Within PBEsol+D3, P incorporated on the S sublattice (P_S) (site 4 of 4) in ZnPbS2 (#156) (1 in 16) (remark: doubtful) is found to have a net magnetic moment of the simulation cell (spin only) of 0.138 Bohr magnetons and a highest spin magnetic moment among all atomic sites of 0.018 Bohr magnetons.
Within OFR2, a neutral Pd vacancy defect (v_Pd) (site 6 of 7) in ZnPd14As (#38) (32-atom cell, from the pure elements) (remark: doubtful: it includes the strain energy of another functional's geometry) is found to have an E_f of 1.01 eV.
Within r2SCAN, In incorporated on the vanadium sublattice (In_V) in VY2O5 (#15) (1 in 4) is found to have an energy of substitution of 3.00 eV.
A neutral Hf vacancy defect (Va_Hf) (site 2 of 2) in VHf4C5 (#139) (50-atom cell) was studied in mTASK, where its density of states within about 0.4 eV of the Fermi energy equals 0.253 states/eV per atom.
Within r²SCAN+D4, an atomically thin sheet of GaIn3Se3S (#6) (2 layers) (remark: doubtful) is found to have an ionization potential (IP) of 5.80 eV.
Within HSE06, the (100) facet of CuTi5 (#65) (8.0 Å film) (remark: doubtful: it includes the strain energy of another functional's geometry) is found to have a surface formation energy of 1.84 J/m^2.
Within r2SCAN, Au2ThK2Te4 (#12) is found to have a formation enthalpy of -1.02 eV per atom.
Within PBEsol, a neutral Cl self-interstitial (Cl_i) in LiRbCl2 (#129) (32-atom cell, from the pure elements) is found to have an E_f of 1.05 eV.
The (11-20) facet of LuNaPo2 (#166) (4.4 Å film) was studied in PBEsol, where its calculated band gap Eg equals 1.68 eV.
Within HSE06, SnIn2GeTe4 (#10) is found to have a formation enthalpy of -0.22 eV per atom.
Within PBEsol, neutral Si on the Sb site (Si_Sb) in Zr6SiSb2 (#157) (27-atom cell) (remark: doubtful: the average over energy may be far from the value at the Fermi level itself, and can even change the other way) is found to have a density of states within about 0.4 eV of the Fermi energy of 0.520 states/eV per atom.
Within LDA, the (101) facet of AgTi2Zr3 (#123) (11.9 Å film) (remark: doubtful: it includes the strain energy of another functional's geometry) is found to have a surface formation energy of 1.93 J/m^2.
Within r2SCAN, a neutral Co vacancy defect (v_Co) (9-fold site) in In4Co2Sc3 (#174) (27-atom cell, from the pure elements) is found to have an E_f of 1.12 eV.
A (100)-oriented film of Ru2YGeSi (about 8 Å thick, with Co for the outermost Ru) was studied in HSE06, where its calculated band gap Eg equals 0.00 eV.
A neutral Ge self-interstitial (Ge_i) in GeFCl (#1) (36-atom cell) was studied in HSE06, where its calculated largest eigenvalue gap in the neighborhood of the Fermi level equals 2.322 eV and its calculated energy gap between occupied and unoccupied states equals 2.322 eV.
Zn4SSe2Te (R3m) was studied in rev-vdW-DF2 (remark: doubtful: the gap is so narrow that the bands may be inverted), where its conduction-band effective mass equals 0.07 m0.
A neutral Ru vacancy defect (v_Ru) in FeRu2Nb (#123) (32-atom cell) was studied in r2SCAN, where its density of states within about 0.4 eV of the Fermi energy equals 0.536 states/eV per atom, its spin polarization ratio near the Fermi energy equals -21.18 %, its net magnetic moment of the simulation cell (spin only) equals 35.07 Bohr magnetons and its highest spin magnetic moment among all atomic sites equals 3.454 Bohr magnetons.
Cd incorporated on the Sc sublattice (Cd_Sc) in Rh9WSc2 (#123) (1 in 8) was studied in HSE06, where its density of states within about 0.4 eV of the Fermi energy equals 0.537 states/eV per atom.
Within SevenNet-l3i5 (machine-learned potential), CoNdGe2 (#63) is found to have a volume per atom of 18.8 A^3/atom.
BiSb3Se4Cl4 (#8) was studied in HSE06+D3(BJ), where its calculated band gap Eg equals 1.59 eV.
Within r2SCAN, the (010) facet of TiLu2MgO6 (#14) (8.3 Å film) is found to have a surface formation energy of 1.52 J/m^2.
Within HSE06, the (100) facet of Ag4Au3Mg2 (#12) (8.7 Å film) (remark: doubtful: it includes the strain energy of another functional's geometry) is found to have a surface formation energy of 1.03 J/m^2.
Within HSE06, the (11-20) surface of Pt3Ag (R-3m) (6.9 Å film) (remark: doubtful: it includes the strain energy of another functional's geometry) is found to have a surface formation energy of 1.68 J/m^2.
B incorporated on the C sublattice (B_C) in Sc8C3Se3O (#166) (1 in 6) was studied in HSE06, where its energy of substitution equals 1.02 eV.
Within GAM, the (010) surface of alpha-PbO2 (Pbcn) (11.9 Å film) is found to have an ionization potential (IP) of 7.11 eV.
Ge incorporated on the Al sublattice (Ge_Al) in AlCr3Hf2 (#166) (1 in 4) was studied in SOGGA, where its density of states within about 0.4 eV of the Fermi energy equals 1.060 states/eV per atom.
Sr incorporated on the La sublattice (Sr_La) (13-fold site) in CoLa6Te2 (#157) (1 in 18) was studied in HSE06 (remark: doubtful: the cells may differ in a second way, such as a distortion that only some of them made, so their differences needn't come from the stated change), where its energy of substitution equals 0.49 eV.
Ir2Zr2Ca (#69) was studied in BEEF-vdW, where its density of states within about 0.4 eV of the Fermi energy equals 0.670 states/eV per atom.
Within r2SCAN, a neutral Pt vacancy defect (v_Pt) in Cu3Pt2 (#84) (40-atom cell, Cu-rich) is found to have an E_f of 0.96 eV.
Within MACE-MPA-0 (machine-learned potential), the (110) surface of orthorhombic NiGe (Pnma) (7.2 Å film) is found to have a surface formation energy of 1.35 J/m^2.
In3P2As (#186) was studied in PET-OMat-S (machine-learned potential) (remark: without LO-TO splitting), where its top zone-centre optical mode equals 309 cm^-1.
Within BEEF-vdW, the (100) facet of RbCuCl3 (rubidium copper trichloride) (#140) (3.5 Å film) (remark: doubtful: the k-mesh, or the interpolation on it, may be too coarse) is found to have a density of states within about 0.2 eV of the Fermi energy of 0.015 states/eV per atom.